First-principles data

DFT-PBEsol predicts that the point defect Pt_Pd in a sheet of iron palladium oxide FePd2O6 (1 in 8) has a density of electronic states g(E) within roughly 0.4 eV on either side of the Fermi level of 0.382 states/eV per atom, a spin polarisation near the Fermi level of -97.74 %, a M_tot per cell of 8 μB and a maximum local spin moment of 1.646 μB.

r²SCAN+rVV10 gives the manganese copper germanide Mn3Cu4Ge2 (space group P-62m) (remark: doubtful: it includes the strain energy of another functional's geometry) an enthalpy of formation of -0.09 eV per atom.

DFT (r2SCAN) predicts that the point defect Nb_W in zirconium tungsten oxide ZrW4O12 (space group I4/mmm) (1 in 8) has a density of electronic states g(E) within roughly 0.4 eV on either side of the Fermi level of 0.255 states/eV per atom.

optPBE-vdW gives the sodium zinc tin sulfide Na2ZnSn2S6 (space group Fdd2) a calculated widest gap in the density of states around EF of 1.807 eV and a calculated HOMO-LUMO gap of 1.807 eV. In the lab, Na2ZnSn2S6 (Fdd2) shows a band gap of 2.71 eV (orthorhombic).